formula & space group & system & method & remark & result \\
\hline
Ge(110) surface with each topmost Ge atom bonded to one H atom & - & etch step (*Ge)(*GeH)2Ge(OH) + H2O(g) → (*Ge)(*GeH)Ge(OH)2 + *GeH2 (H2O breaking the Ge-Ge chain bond), 1.36 nm² cell & transition-state theory on RPBE//r2SCAN+rVV10 & r2SCAN+rVV10 missed its lab check on barriers & log10 of the rate of crossing the barrier in s⁻¹ (from the gas at 1 Torr, per free site, 25 °C) -36.3; log10 of the rate of crossing the barrier in s⁻¹ (from the gas at 1 Torr, per free site, 250 °C) -20.0; log10 of the rate of crossing the barrier in s⁻¹ (from the gas at 1 Torr, per free site, 600 °C) -11.1 \\
amorphous In-Ga-Zn oxide (In:Ga:Zn = 1:1:2) & - & Zn atom (with a share of the trapped electrons; neighbours O at 1.97, 2.01 and 2.49 Å; nearest metal Ga at 2.58 Å; 1.67 Å from the defect) at an O vacancy with one H 2.2 Å away (charge -1; as H on metal; the missing O was bonded to 2 Ga and 1 Zn; the metals nearest to the vacant site are Ga at 1.6 Å, Zn at 1.7 Å, Ga at 2.7 Å, Zn at 3.1 Å and Zn at 3.2 Å) & HSE06 on r2SCAN geometries & such values missed their lab check; a learned potential made the glass; metals trap two of the electrons, and in HSE06 such forms are almost never as stable as charge +1; includes a lasting rearrangement of the glass; the sign means little, as η is near 1 & quadrupole coupling C_Q of ⁶⁷Zn 29.8 MHz; field-gradient asymmetry η 0.96 \\
amorphous oxide of In and Zn in the atomic ratio 1:3 & - & Zn atom (bonded to 4 O; 3.40 Å from the defect) at an O vacancy holding one H (charge +1; as H on metal; the missing O was bonded to 1 In and 3 Zn; nearest metals In at 1.8 Å, Zn at 2.1 Å, Zn at 2.2 Å, Zn at 2.2 Å and In at 3.3 Å) & HSE06 on r2SCAN geometries & such values missed their lab check; a learned potential made the glass & quadrupole coupling C_Q of ⁶⁷Zn 15.7 MHz \\
atomic I adsorbed on Ru/Si-terminated CsCl-type RuSi(110) precovered with 14.4 Si per nm² & - & 0.97 nm² cell & rev-vdW-DF2 & this method missed its lab check on clean surfaces; the surface itself rearranges & adsorption energy (negative if bound) -2.41 eV; change in adsorption energy from the clean surface (positive if weaker) 0.32 eV \\
a-Al$_{2}$O$_{3}$ (7.2 OH/nm²) & - & surface Al atom (bonded to 5 O; 3.6 Å below the adsorbate-free surface's top heavy atom) beside intact adsorbed Ti(OiPr)4, coverage 0.45 per nm² & HSE06 ΔSCF on r2SCAN+rVV10 geometries & its lab check passed, but had no case like this; one small patch, and a learned potential made the glass; the surface is metastable, as it has a lower form; a bond of the surface opens & core-level Al 2p3/2 binding-energy shift (relative to the substrate's own line) 0.11 eV \\
amorphous oxide of In and Zn in the atomic ratio 2:1 & - & In atom (bonded to 5 O; to 6 O without the defect; 2.43 Å from the defect) at an O vacancy holding two H (charge 0; as two H on metals; the missing O was bonded to 4 In; nearest metals In at 1.9 Å, In at 2.1 Å, In at 2.4 Å, In at 2.6 Å and In at 3.4 Å) & LAK on r2SCAN geometries & such values missed their lab check, which had only other elements; a learned potential made the glass & quadrupole coupling C_Q of ¹¹⁵In 259 MHz \\
reactant complex of the gas-phase oxidative addition Pt(acac)2 + N2H4 → Pt(acac)2(NH2)2 & - & singlet; acac: acetylacetonate & PBE0-D3(BJ)//ωB97X-D3(BJ) & not checked against measurements & enthalpy at 298 K relative to the separated reactants -25.6 kJ/mol \\
Mo$_{2}$C & #60 & nitrogen at an interstitial site, most stable site, N taken from N2 gas & r2SCAN+rVV10 on rescaled r2SCAN geometries & not checked against measurements; the lowest interstitial has a host atom off its site, which may take a high barrier to reach; in the undisturbed crystal it would dissolve less, bind to vacancies more strongly and perhaps move faster & solution energy (without zero-point energy) 0.49 eV; solution energy (with zero-point energy from r2SCAN) 0.50 eV \\
HCOOH* → HCO* + OH* on the Ru(10$\bar{1}$5) surface with 1.8 PhEt nm⁻² preadsorbed & - & 1.69 nm² cell, PhEt: ethylbenzene & r2SCAN+rVV10//rev-vdW-DF2 & the same calculation in rev-vdW-DF2 missed its lab check on clean surfaces' barriers; any barrier to entering the layer is left out & energy of the transition state relative to the gas-phase reactant -1.19 eV \\
pristine Re(0001) & - & ordered monolayer of the phosphonic acid C8H19O3P (R-PO(OH)2 → RPO3H* + ½ H2, R = octyl) & rev-vdW-DF2 & not checked against measurements; a small difference, which magnifies errors & reaction energy per added molecule (on going from 3.81 to 4.36 per nm², negative if favourable) -3.2 eV; reaction energy per added molecule (on going from 4.36 to 5.08 per nm², negative if favourable) -3.0 eV \\
amorphous Ga-Zn oxide (Ga:Zn = 1:2) & - & O atom (neighbours Ga at 1.82 Å (which has 4 O), Zn at 1.92 Å (4 O), Zn at 1.94 Å (4 O)), defect-free, quenched sample 3, 1 eV broadening, energy scale calibrated to ZnO's measured peak & r2SCAN with a full core hole & such values missed their lab check; a learned potential made the glass & onset of the O K-edge absorption (where the cross-section reaches 0.25 Mb) 532.17 eV; centroid of the O K-edge absorption (over 528 to 548 eV) 538.54 eV; peak energy of the O K-edge absorption (1st of 2 peaks) 537.1 eV; peak energy of the O K-edge absorption (2nd of 2 peaks) 543.5 eV \\
reaction [Cd(C$_{3}$H$_{2}$O$_{4}$)(H$_{2}$O)$_{6}$] + C$_{3}$H$_{2}$O$_{4}$²⁻ ⇌ [Cd(C$_{3}$H$_{2}$O$_{4}$)$_{2}$(H$_{2}$O)$_{3}$]²⁻ + 3 H$_{2}$O in aqueous solution & - & ligand, in any protonation state: malonate & PBE0-D3(BJ)/SMD//B3LYP-D4 with no outer waters & the same calculation in ωB97M-V/SMD missed its lab check; the method's mean absolute error on like measurements is 10.0 log units & log10 of the binding constant at 25 °C 10.7 \\
AlN & - & defect pair of a zinc-on-aluminum substitution and a beryllium-on-aluminum substitution, charge +1, spin 3/2, about Cs symmetry, nucleus: N with 3 Al at 1.90 to 1.93 Å and 1 Zn at 2.11 Å, 5.29 Å from the atom with the most spin & HSE06 & a lower, rearranged state exists; a state with opposed spins is lower; the ground state is unsure & isotropic ¹⁴N hyperfine coupling a 4.79 MHz; axial ¹⁴N hyperfine coupling b (A∥ = a + 2b) 8.76 MHz; quadrupole coupling eQVzz/h of ¹⁴N 5.15 MHz; field-gradient asymmetry η 0.06; net spin on the atom (in its Voronoi cell) 0.557 electrons; net s spin on the atom (in its PAW sphere) 0.012 electrons \\
half a monolayer of O in threefold-hollow sites on W(110), 2×1 & - & band of the Hf-Cl stretch of Cl bonded to Hf and W (mixed with the W-O stretch of O bonded to Hf and two W; one mode per cell) at the reacting site after the step HfCl4 → HfCl3* + Cl*, 1.1 nm² cell & PBEsol & the product may have lower forms & mean length of the stretching bonds 2.430 Å \\
hafnon (HfSiO$_{4}$) & - & defect pair of an oxygen-site vacancy and a lanthanum-on-hafnium substitution, in its lowest form at each charge & r²SCAN & not checked against measurements & lowest principal value of the elastic dipole (positive if it expands the crystal) (charge -1, Fermi level at the valence band top) 13.4 eV; middle principal value of the elastic dipole (positive if it expands the crystal) (charge -1, Fermi level at the valence band top) 20.9 eV; highest principal value of the elastic dipole (positive if it expands the crystal) (charge -1, Fermi level at the valence band top) 21.5 eV \\
α-quartz SiO$_{2}$ & #154 & defect pair of potassium at an interstitial site and a germanium-on-silicon substitution, charge 0, spin 1/2, about C1 symmetry, nucleus: K with 8 O at 2.43 to 2.88 Å, part of the defect, 3.09 Å from the atom with the most spin & DD-PBE0 on HSE06 geometries & this charge is never the stable one & quadrupole coupling eQVzz/h of ³⁹K -4.77 MHz; net spin on the atom (in its Voronoi cell) 0.001 electrons \\
regular Al–O bond near the Al$_{2}$O$_{3}$/As-terminated In$_{0.5}$Ga$_{0.5}$As(001) interface & - & 1.0 Å into the amorphous Al2O3 from interface 1, the upper As-terminated (001) face of In0.5Ga0.5As against Al2O3, total charge 0, reaction: Al-O + HCl → Al-Cl + H-O & r²SCAN & one path at one site in one model; the bonds that change differ from those named; an end point may not be fully relaxed; more than one step, with one saddle converged; not checked against measurements & reverse barrier 1.93 eV \\
rhombohedral TiBaO$_{3}$ & - & silicon-on-oxygen substitution & r²SCAN & - & Bader charge of the Si atom (defect charge +6) 3.18 e; Bader charge of the Si atom (defect charge +4) 2.21 e; Bader charge of the Si atom (defect charge +2) 1.11 e; Bader charge of the Si atom (defect charge 0) 0.12 e \\
Si$_{0.5}$Ge$_{0.5}$(100) with each Si–Ge dimer capped by OH at Si and H at Ge, alternating sides along the row & - & etch step (*GeH)(*Si)2Si(OH) + HBr(g) → (*GeH)(*Si)2SiBr + H2O(g) (HBr replacing OH), at the Si that starts bonded to O at 1.66, Si at 2.35, Si at 2.36 and Ge at 2.47 Å, whose 1.66 Å bond breaks, 1.22 nm² cell & rev-vdW-DF2//r2SCAN+rVV10 & not checked against measurements; one random arrangement of the alloy & adsorption energy before reaction (negative if bound) -0.45 eV; reaction energy (from the separated reactants to the separated products) -0.35 eV; reaction energy (from the separated reactants to the adsorbed products, before desorption) -0.72 eV; desorption energy of the gaseous product 0.37 eV \\
IrH(CO)$_{4}$(ads) on O-precovered Ir(111) with an O areal density of 7.4 × 10^14 cm⁻² & - & 1.61 nm² cell & rev-vdW-DF2 & an adsorbed state may be short-lived & shortest bond from adsorbate Ir to surface Ir 2.79 Å; shortest bond from adsorbate C to surface Ir 1.96 Å; shortest bond from adsorbate H to surface Ir 1.72 Å; longest Ir-C bond length within the adsorbate 2.20 Å; longest C-O bond length within the adsorbate 1.17 Å; Ir-H bond length within the adsorbate 1.84 Å \\
gaseous IrCp(CO)(PMe3) & - & name: carbonyl(cyclopentadienyl)(trimethylphosphine)iridium & G0W0@ωB97X-D3(BJ)//ωB97X-D3(BJ) & not checked against measurements & binding energy of occupied level 19 (counted from the highest, with levels of like energy grouped) 17.7 eV; binding energy of occupied level 20 (counted from the highest, with levels of like energy grouped) 17.9 eV; binding energy of occupied level 21 (counted from the highest, with levels of like energy grouped) 18.3 eV; binding energy of occupied level 22 (counted from the highest, with levels of like energy grouped) 22.5 eV; binding energy of occupied level 23 (counted from the highest, with levels of like energy grouped) 22.7 eV; binding energy of occupied level 24 (counted from the highest, with levels of like energy grouped) 24.6 eV \\
[B(H$_{2}$PO$_{4}$)$_{2}$(OH)(H$_{2}$O)] dissolved in water & - & tetrahedral, singlet, ligand bound by 2 phosphoryl O, protonated at phosphoryl O ×4; ligand, in any protonation state: phosphate & B3LYP-D4/C-PCM with 12 explicit outer waters & - & mean bond length from B to the ligand's phosphoryl O 1.484 Å; mean bond length from B to hydroxide 1.419 Å; mean bond length from B to water 1.513 Å; number of hydrogen bonds donated to the outer waters 4; number of hydrogen bonds accepted from the outer waters 6 \\
ligand-exchange intermediate for ScBr$_{3}$(g) + TiCl$_{4}$(g) → ScBr$_{2}$Cl(g) + TiBrCl$_{3}$(g) & - & singlet, with both the old and the new bonds & ωB97X-D3(BJ) & - & entropy at 298 K and 1 bar relative to the separated reactants -154.3 J/(mol K); total Hirshfeld charge on the first reactant's atoms -0.01 e \\
regular Si–Si bond with a single additional H atom, near the SiO$_{2}$/unstrained Si$_{0.25}$Ge$_{0.75}$(001) interface & - & 0.7 Å into the Si0.25Ge0.75 from interface 2 & r²SCAN & one site in one model; shallow levels aren't counted; the passivant doesn't stay bonded at the defect; the defect moves or rebonds away from this site; its rebonding leaves an atom further out short of a bond & stable charge with the Fermi level at the VBM of Si0.25Ge0.75 1 e; stable charge with the Fermi level at the CBM of Si0.25Ge0.75 -1 e \\